Calculated properties

With HLE17, we obtain for Fe6Al2N (P4/mmm) a net magnetic moment μ of 1.50 μB/atom. Calculations on Ag6 Hf1 Mg3 Ti2 (Cmmm) with DFT-LDA yield a net magnetic moment μ of 0.02 μB/atom. With HSE, we obtain for Fe1 O4 Rb3 (I4/mmm) (keeping the K3FeO4 lattice) (remark: doubtful: two programs disagree under PBEsol) a net magnetic moment μ of 0.62 μB/atom. Calculations on Co3 Cu4 Fe3 (P3m1) with GGA-PBEsol yield a net magnetic moment μ of 1.13 μB/atom. Calculations on europium(III) bromide (EuBr3) (Cmcm) with TASK yield a net magnetic moment μ of 1.50 μB/atom. Calculations on Au6 Cr1 In1 (P4/mmm) (ferromagnetically ordered) with r2SCAN-L yield a net magnetic moment μ of 0.53 μB/atom. With GGA-PBEsol, we obtain for Al1 Pd1 U1 (P-62m) a net magnetic moment μ of 0.70 μB/atom. Calculations on Cd1 Mn3 Se2 Te2 (R3m) with TASK (remark: not the ground state) yield a net magnetic moment μ of 1.87 μB/atom. Calculations on AlVSe4 (P2/m) (on the lattice of AlTaSe4) with rev-vdW-DF2 yield a net magnetic moment μ of 0.06 μB/atom. Calculations on chromium diarsenide (CrAs2) (Pnn2) (at 7.5 GPa) with r²SCAN yield a net magnetic moment μ of 0.00 μB/atom. With HSE, we obtain for Fe6 Ga2 N1 (P4/mmm) ((001) in-plane biaxial strain of +0.8%) a net magnetic moment μ of 1.74 μB/atom. With WC, we obtain for MoAu2 (P6/mmm) a net magnetic moment μ of 0.02 μB/atom.